compound & space group & case & functional & result \\
\hline
MgZnSe2 & No. 115 & platinum atom occupying a magnesium lattice site (PtMg), alloy with ordered site occupancies & DD-RSH-CAM & d_min(Pt–Se), q = -1 2.42 Å; off-centre displacement of the Pt atom at charge -1 0.79 Å; d_min(Pt–Se), q = -2 2.39 Å; off-centre displacement of the Pt atom at charge -2 1.05 Å \\
monoclinic arsenic selenide & - & platinum at an interstitial site (Pt_i) & r2SCAN+rVV10 & d_min(Pt–Se), q = +2 2.47 Å; d_min(Pt–As), q = 0 2.38 Å; d_min(Pt–As), q = -2 2.39 Å \\